{"compound": "TiFe2B4", "space_group": "Immm", "system": "fixed TiIr2B4 cell", "method": "r2SCAN", "net magnetization [μB/atom]": 0.7}
{"compound": "Hf4NbC5", "space_group": "I4/m", "method": "SevenNet-l3i5 (machine-learned potential)", "C44 [GPa]": 152.2, "ν (Hill average)": 0.224, "longitudinal wave speed cL in a polycrystal [km s⁻¹]": 6.423, "transverse elastic wave velocity in the polycrystal [km s⁻¹]": 3.833, "Debye temperature from elastic constants [K]": 547.2}